First-principles data

1. As2 S3 (space group No. 2), +2% equibiaxial strain in (001), other strain components zero: HSE06+D3 theoretical direct band gap 3.100 eV, strain energy 3.126 meV/atom, avg. in-plane stress (+ = tension) 0.971 GPa [lab value: unstrained As2 S3 (phase not stated): smallest direct gap 2.8 eV (single crystal, absorption)]
2. Cd1 F6 Pb1 (space group No. 148): DFT (PBEsol) theoretical direct band gap 1.760 eV
3. C24H10F24N10Rh2 (space group No. 2), pressurized to 0.5 GPa: HSE06+D3(BJ) (remark: doubtful: the cell isn't fully relaxed) theoretical direct band gap 4.543 eV
4. WGeO4 (space group Pnna), -1% biaxial strain in the (001) plane: sX-LDA theoretical direct band gap 1.454 eV
5. Bi1 Cl6 N1 S2 (space group No. 71): SOGGA11-X theoretical direct band gap 3.353 eV
6. Mg1 O16 P4 Zn1 Zr2 (space group No. 12): WC theoretical direct band gap 3.424 eV
7. Ge2 S3 Sn1 (space group No. 11), cell parameters taken from SnGe2Se3: rev-vdW-DF2 theoretical direct band gap 0.479 eV
8. rhombohedral Sb2Te3, under +1.12% shear between [1-100] and [0001]: r2SCANh theoretical direct band gap 0.496 eV
9. Ga4 In1 P1 Sb4 (space group No. 82), cell parameters taken from InAl4PSb4: DFT (PBEsol) (remark: doubtful: the gap is so narrow that the bands may be crossed or inverted) theoretical direct band gap 0.030 eV
10. Al1 Na1 Se2 (space group No. 122), uniaxial strain ∥ [110]: -0.8%: DFT (PBEsol) theoretical direct band gap 2.537 eV
11. Ag2 Bi2 Pb2 S3 Se3 (space group No. 6): TASK theoretical direct band gap 1.805 eV
12. As1 Ga3 In2 P4 (space group No. 160): DFT (r2SCAN) theoretical direct band gap 0.653 eV